| compound | system | method | Bader charge of the reacting Ti atom at the transition state [e] | Bader charge of the reacting C atom at the transition state [e] | Bader charge of the reacting H atom at the transition state [e] |
|---|---|---|---|---|---|
| TiN(100) (clean surface) | reaction AlHMe2 → C2H6Al* + H* (by C-H scission, on the surface's metal atoms; AlHMe2 = hydridodimethylaluminium) at a full inhibitor layer of aniline (bound by aniline → C6H6N* + ½ H2; 4.5 per nm²), less one molecule per cell,, simulation cell cross-section 1.78 nm² | r2SCAN+rVV10 | 1.90 | -1.06 | -0.23 |